Compound  Space group  Case  Method  Surface energy per unit area [J/m2]
B2 Mn2 Y1 (105) surface  I4/mmm  -  r2SCAN  2.12
B1 Co2 Fe1 (010) surface  Pnma  -  r2SCAN  2.80
Mn1 Pd2 (110) surface  P4/mmm  -  r2SCAN  1.72
Cr1 Ge1 Ti1 (11-21) surface  P-62m  -  r2SCAN  1.81
iron diselenide (FeSe2)  Pa-3  (100) surface plane, spin-restricted  r2SCAN+rVV10  1.20
Fe1 Nb2 (213) surface  I4/mmm  -  PBEsol  2.63
Cr2Nb8O7  I4/mmm  (001) surface, no spin  r2SCAN  1.31
Ga2 Ir1 O6 (10-12) surface  P312  -  r2SCAN  0.92
B3 C4 Tm4 (110) surface  P-1  -  r2SCAN  1.29
chalcopyrite magnesium silicon nitride (101) surface  -  -  r2SCAN+rVV10  2.89
B3 Mo5 (103) surface  I4/mcm  -  r2SCAN  3.27
Co1 Fe6 Ir1 Pt1 (01-16) surface  P-3m1  -  r2SCAN  2.34
B1 Mo1 O3 (01-12) surface  R-3c  -  r2SCAN+U  1.58
Co2 Mn1 P1 (110) surface  Fm-3m  -  r2SCAN  1.66
Au1 Mg1 (001) surface  I41/amd  -  r2SCAN  1.01
Ir1 Mn3 Si1 (211) surface  P213  -  r2SCAN  1.91